Calculated properties

r2SCAN meta-GGA predicts that tetragonal Cu2O2Sr (I41/amd, tetragonal) (+2% [001] uniaxial strain, lateral dimensions fixed) has an energy difference ΔE with respect to the unstrained lattice of 3.584 meV per atom and a longitudinal stress in uniaxial tension (+) or compression (−) of 3.773 GPa.